DFT results

Task: estimate the r2SCAN result for Sr2Pd15Au2 (R-3m).
Answer: bare intraband plasma frequency ħω_p 2.89 eV, lowest principal unscreened plasma frequency 2.55 eV, lowest plasmon frequency 7.47 eV, LSPR quality factor −ε′/ε″ (λ = 633 nm) 0.49, solar absorptance of an opaque sample 35 % and luminous transmittance of a 10 nm thick film 29 %

Q: What does r²SCAN+U give for K2FeIrO6 (Fm-3m)?
A: The bare intraband plasma frequency ħω_p is 1.80 eV, the lowest plasmon frequency is 0.58 eV, the optical transparency window width ΔE above the plasmon is 0.00 eV, the solar absorptance of an opaque sample is 66 %, the luminous transmittance of a 10 nm thick film is 46 % and the absorptive part ε2 of the interband dielectric function averaged from 800 to 2500 nm is 9.4.

Q: What does r²SCAN+rVV10 give for SbSn3Te2 (Immm)?
A: The bare intraband plasma frequency ħω_p is 5.15 eV, the lowest principal unscreened plasma frequency is 4.46 eV, the lowest plasmon frequency is 14.92 eV, the LSPR quality factor −ε′/ε″ (λ = 633 nm) is 0.65, the solar absorptance of an opaque sample is 28 % and the luminous transmittance of a 10 nm thick film is 11 %.

Q: What does r2SCAN give for Ga3Ti (I4/mmm)?
A: The bare intraband plasma frequency ħω_p is 4.30 eV, the lowest principal unscreened plasma frequency is 3.13 eV, the lowest plasmon frequency is 15.25 eV, the solar absorptance of an opaque sample is 43 %, the luminous transmittance of a 10 nm thick film is 13 % and the hyperbolic bandwidth is 0.00 eV.